Simulation summary

formula & space group & case & functional & remark & result \\
\hline
calcium manganese oxide (Ca2MnO3) & Immm, no. 71 & - & GGA-PBEsol & - & largest local magnetic moment (spin contribution) 4.357 Bohr magnetons; median energy of optical transitions 7.254 eV \\
thallium manganese bromide (TlMnBr3) & Pm-3m, no. 221 & - & LDA & doubtful: the result may have an error that comes from the set-up or the analysis & largest local magnetic moment (spin contribution) 4.206 Bohr magnetons \\
C10H24N2NiO6 & C2, no. 5 & pressure: 1 GPa & rVV10 & - & largest local magnetic moment (spin contribution) 1.599 Bohr magnetons \\
manganese(II) selenide & Cmcm, no. 63 & - & r²SCAN & not the ground state & largest local magnetic moment (spin contribution) 4.498 Bohr magnetons \\
calcium manganese fluoride (CaMnF6) & P312, no. 149 & - & vdW-DF-cx & - & largest local magnetic moment (spin contribution) 2.649 Bohr magnetons \\
potassium gadolinium telluride (KGdTe2) & R-3m, no. 166 & uniaxial [1-100] strain of +1.5%, laterally clamped & HSE06 & - & largest local magnetic moment (spin contribution) 6.884 Bohr magnetons \\
VMo2Se4Te2 & P3m1, no. 156 & - & r2SCAN+rVV10 & - & largest local magnetic moment (spin contribution) 1.198 Bohr magnetons \\
barium nickel oxide (Ba3NiO4) & R-3c, no. 167 & +0.5% (0001) biaxial strain & HSE06 & - & largest local magnetic moment (spin contribution) 1.478 Bohr magnetons \\
cadmium iron mercury telluride (Cd2FeHgTe4) & Pmm2, no. 25 & uniaxial [010] strain of +2.25%, laterally clamped & r²SCAN & - & largest local magnetic moment (spin contribution) 3.453 Bohr magnetons; ΔE vs. the undeformed cell 3.468 meV per atom; stress along the uniaxial loading direction (positive for tension) 1.453 GPa \\
MgMn2Zn3S2Se4 & Cm, no. 8 & - & HSE06 & - & largest local magnetic moment (spin contribution) 4.488 Bohr magnetons \\
C10H14FeN4O12 & P-1 & - & TASK & - & largest local magnetic moment (spin contribution) 3.877 Bohr magnetons \\
magnesium vanadium oxide (Mg2V3O8) & C2/m, no. 12 & -3% (001) biaxial strain & r²SCAN & - & largest local magnetic moment (spin contribution) 0.976 Bohr magnetons; ΔE vs. the undeformed cell 15.05 meV per atom; average in-plane stress (tensile positive) -7.423 GPa \\
Mg2MnTeO6 & P1, no. 1 & parallel spins & optPBE-vdW & - & largest local magnetic moment (spin contribution) 4.379 Bohr magnetons \\
MnGeO2 & Cmc21 & -2% biaxial strain in the (010) plane & r2SCAN+rVV10 & - & largest local magnetic moment (spin contribution) 4.358 Bohr magnetons; ΔE vs. the undeformed cell 5.987 meV per atom; average in-plane stress (tensile positive) -3.362 GPa \\
cesium nickel oxide (Cs4NiO4) & C2/m, no. 12 & - & SCAN+rVV10 & - & largest local magnetic moment (spin contribution) 0.951 Bohr magnetons \\
cesium manganese fluoride (Cs2MnF5) & P4/mmm, no. 123 & ε_biax = +1.5% in the (001) plane, all other strains zero & LDA & not the ground state & largest local magnetic moment (spin contribution) 3.547 Bohr magnetons; magnetocrystalline anisotropy energy E_MCA (positive favors an easy axis) 0.169 meV per atom; magnetocrystalline anisotropy energy density (positive for an easy axis) 1.345 MJ/m³; local orbital moment on the most magnetic species -0.024 Bohr magnetons; ΔE vs. the undeformed cell 0.808 meV per atom; average in-plane stress (tensile positive) 0.763 GPa \\